Simulation summary

pristine (101) facet of anatase TiO2, surface Ti atom (bonded to 4 O, and to 2 F of the adsorbate; 0.6 Å below the adsorbate-free surface's top heavy atom) beside reacted F2 (split into 2 × F (on Ti)), coverage 0.86 per nm² by HSE06 ΔSCF on r²SCAN+rVV10 geometries (remark: its lab check passed, but had no case like this; other products may be lower; less sure, as electrons probably drifted into a level that the hole pulls down; less sure for a transition metal in a compound) -> ΔBE(Ti 2p3/2) vs. the substrate peak 0.65 eV
bare TiC (100) substrate, surface Ti atom (bonded to 6 C; 2.2 Å below the surface's top heavy atom; one of 13 alike) by r²SCAN ΔSCF on r²SCAN+rVV10 geometries (remark: its lab check passed, but had no case like this) -> ΔBE(Ti 2p3/2) vs. the substrate peak 0.02 eV, Ti 2p3/2 CLS in the initial-state approximation, relative to the substrate peak 0.02 eV, final-state term of ΔEB(Ti 2p3/2) relative to the substrate peak 0.00 eV
clean C54-TiSi2(001), surface Ti atom (bonded to H and 7 Si, and to Si of the adsorbate; 0.1 Å above the adsorbate-free surface's top heavy atom) beside intact adsorbed SiH4, coverage 0.64 per nm² by RPBE ΔSCF on r²SCAN+rVV10 geometries (remark: its lab check passed, but had no case like this; the thin slab distorts; the surface is metastable, as it has a lower form) -> ΔBE(Ti 2p3/2) vs. the substrate peak 0.49 eV
TiN(111) slab capped by a complete O plane in place of the next N plane, with one O–H bond per three capping O atoms, surface Ti atom (bonded to 3 O, and to 2 Cl of the adsorbate; 1.0 Å above the adsorbate-free surface's top heavy atom) beside reacted Cl2 (split into 2 × Cl (on Ti)), coverage 1.08 per nm² by r²SCAN ΔSCF on r²SCAN+rVV10 geometries (remark: its lab check passed, but had no case like this; an idealized termination; other products may be lower) -> ΔBE(Ti 2p3/2) vs. the substrate peak 1.34 eV, Ti 2p3/2 CLS in the initial-state approximation, relative to the substrate peak 1.61 eV, final-state term of ΔEB(Ti 2p3/2) relative to the substrate peak -0.27 eV
NH2- and NH-covered beta-phase Si3N4(0001) (6.0 and 6.0 per nm², respectively), Ti atom (bonded to 4 Br, and to N of the surface) of intact adsorbed TiBr4, coverage 0.67 per nm² by PBEsol ΔSCF on r²SCAN+rVV10 geometries (remark: not checked against measurements; less sure, as electrons probably drifted into a level that the hole pulls down; less sure for a transition metal in a compound) -> Ti 2p3/2 binding energy shift relative to Ti bonded to 4 Br in gas-phase TiBr4 -2.95 eV
gaseous titanium tetraiodide (TiI4), Ti atom (bonded to 4 I), isolated molecule by HSE06 ΔSCF on r²SCAN+rVV10 geometries (remark: less sure for a transition metal in a compound) -> Ti 2p3/2 binding energy shift relative to Ti bonded to 4 Cl in gas-phase TiCl4 -1.88 eV
clean Mo(110) surface, Ti atom (in ClTi; bonded to Cl, and to 4 Mo of the surface) of the adsorbed product of the step TiCl2* → TiCl* + Cl* (earlier: TiCl4 dissociates at its bond to Cl, then the fragment gives Cl to the face), coverage 0.89 per nm² by RPBE ΔSCF on r²SCAN+rVV10 geometries (remark: not checked against measurements; the product may have lower forms; less sure for a transition metal in a compound) -> XPS chemical shift of Ti 2p3/2 vs. Ti bonded to 4 Cl in TiCl4(g) (adsorbate-free surface work function added) -6.29 eV
hydroxylated m-HfO2(-111) with terminal and bridging OH coverages of 2.3 and 2.3 nm⁻², Ti atom (in Cl3Ti; bonded to 3 Cl, and to 2 O of the surface) of the adsorbed product of the step O-H* + TiCl4 → O-TiCl3* + HCl, coverage 0.76 per nm² by HSE06 ΔSCF on r²SCAN+rVV10 geometries (remark: not checked against measurements; the product may have lower forms; less sure, as electrons probably drifted into a level that the hole pulls down; less sure for a transition metal in a compound) -> Ti 2p3/2 binding energy shift relative to Ti bonded to 4 Cl in gas-phase TiCl4 -2.19 eV
gaseous titanium tetrabromide (TiBr4), Ti atom (bonded to 4 Br), isolated molecule by PBEsol ΔSCF on r²SCAN+rVV10 geometries (remark: less sure for a transition metal in a compound) -> Ti 2p3/2 binding energy shift relative to Ti bonded to 4 Cl in gas-phase TiCl4 -0.80 eV
Si(100)-(2×1), with one H on each dimer atom, Ti atom (in C6H18N3Ti; bonded to 3 N, and to Si of the surface) of the adsorbed product of the step Si-H* + Ti(NMe2)4 → Si-Ti(NMe2)3* + HNMe2, coverage 0.85 per nm² by r²SCAN ΔSCF on r²SCAN+rVV10 geometries (remark: not checked against measurements; the product may have lower forms; less sure for a transition metal in a compound) -> core-level Ti 2p3/2 binding-energy shift (relative to Ti bonded to 4 N in gaseous Ti(NMe2)4) -0.29 eV, initial-state part of the Ti 2p3/2 shift (relative to Ti bonded to 4 N in gaseous Ti(NMe2)4) 1.23 eV, final-state (screening) part of the Ti 2p3/2 shift (relative to Ti bonded to 4 N in gaseous Ti(NMe2)4) -1.52 eV